Computed values

- HF-induced Si–H bond rupture in SiHF2-H in aqueous media, with 3 extra explicit water molecules and 1 M etchant, via an associative route: r²SCAN-D4/SMD//B3LYP-D4 (remark: this method missed its lab check) Gibbs energy barrier at 25 °C (largest rise from the reactants or any minimum reached first) 35.5 kJ/mol, log10 of the Eyring rate per bond in s⁻¹ (25 °C, 1 mol/L of etchant) 6.6
- reaction of SiCl(CH3)3 with CH3OH to form SiCl(CH3)2(OCH3) and CH4 in the gas phase: ωB97X-D3(BJ) Si-O distance (new bond in the first product) 1.64 Å, Si-O Mayer bond order (new bond in the first product) 1.19, Hirshfeld charge on the Si in the first product 0.43 e, H-C distance (new bond in the second product) 1.10 Å, H-C Mayer bond order (new bond in the second product) 1.00
- α-Al2O3 (R-3c), Nb on Al's site, charge +2: r2SCAN (remark: such values missed their lab check) initial-state O 1s binding-energy shift from the perfect crystal (mean over 3 atoms 1.9 Å from the defect's centre) 2.15 eV, initial-state O 1s binding-energy shift from the perfect crystal (mean over 3 atoms 2.1 Å from the defect's centre) 1.59 eV, initial-state O 1s binding-energy shift from the perfect crystal (mean over 3 atoms 3.2 Å from the defect's centre) 0.88 eV
- InGaZnO4 in the amorphous phase, O atom (bonded to 1 Ga and 2 Zn; 3.99 Å from the defect) at an O vacancy (charge 0; the missing O was bonded to 1 In, 2 Ga and 1 Zn; nearest metals Ga at 1.5 Å, Ga at 1.7 Å, Zn at 2.2 Å, In at 2.4 Å and Ga at 3.5 Å): LAK on r²SCAN geometries (remark: such values missed their lab check; a learned potential made the glass) quadrupole coupling C_Q of ¹⁷O -4.17 MHz
- B2 NiAl (Pm-3m), Re on Ni's site: PBEsol (remark: not checked against measurements) relaxation volume 6.1 Å³, slope of the formation energy with tensile biaxial strain in the (001) plane -45 meV/%, slope of the formation energy with tensile strain under uniaxial stress along [100] -14 meV/%
- SiH4 on β-Si3N4(0001) with 6.0 Cl and 6.0 NH per nm², non-dissociative adsorption, θ = 0.67 nm⁻²: RPA@PBEsol//r²SCAN+rVV10 (remark: not checked against measurements) adsorption energy (negative if bound) -0.11 eV
- Al7 In1 N8 (Cm), Sb-for-In substitution, alloy with ordered site occupancies: r2SCAN distance from the Sb atom to its nearest neighbour, N (charge +2) 1.98 Å, displacement of the Sb atom from the lattice site (charge +2) 0.03 Å, distance from the Sb atom to its nearest neighbour, N (charge +1) 2.06 Å, displacement of the Sb atom from the lattice site (charge +1) 0.09 Å, distance from the Sb atom to its nearest neighbour, N (charge 0) 2.08 Å, displacement of the Sb atom from the lattice site (charge 0) 0.05 Å
- nickel disilicide (NiSi2) (Fm-3m), Sb-for-Ni substitution: PBEsol (remark: not checked against measurements) isotropic principal value of the elastic dipole (positive if it expands the crystal) 26.6 eV